Simulation summary

formula & system & method & remark & ΔG(lower → upper point) at T = 25 °C using the barrier-determining pair from ωB97M-V [kJ mol⁻¹] \\
\hline
Ge-Ge bond scission of the Ge model cluster Ge(OH)$_{3}$-GeH$_{3}$ by H$_{3}$O⁺-mediated acid hydrolysis in water & 3 further explicit waters, etchant at 1 mol/L, associative path & B3LYP-D4/C-PCM & this method missed its lab check; probably too high, as the hydronium must stay beside the bond; ωB97M-V's barriers for Ge and SiGe are far above those from measured etch rates & 217.8 \\
F⁻-mediated scission of the Si-Si σ bond of SiH$_{2}$-SiH$_{2}$ in the cyclic cluster SiH$_{2}$(SiH$_{2}$)$_{5}$ in water (model of amorphous silicon) & 3 further explicit waters, etchant at 1 mol/L, associative path & B3LYP-D4/C-PCM & this method missed its lab check & 117.8 \\
H$_{3}$O⁺-mediated Si–O bond hydrolysis in Si(OH)$_{3}$–OSiH$_{3}$ (SiO$_{2}$ cluster model) in aqueous solution & 6 further explicit waters, etchant at 1 mol/L, associative path & B3LYP-D4/C-PCM & this method missed its lab check; probably too high, as the hydronium must stay beside the bond & 80.2 \\
wet-etch step in which aqueous HF$_{2}$⁻ breaks the Ga-N bond of the GaN cluster model GaF$_{2}$(H$_{2}$O)-NHGa(OH)$_{2}$(H$_{2}$O) & 3 further explicit waters, etchant at 1 mol/L, a path on which the metal first binds the new group & B3LYP-D4/C-PCM & this method missed its lab check; rough, as its top isn't a saddle; the metal has fewer neighbors than in many solids, so may react far more easily than its film; the metal may hold too few waters; ωB97M-V's barriers on metals are below measured ones; forms with a further bridge, which can be much lower, were left out & 69.1 \\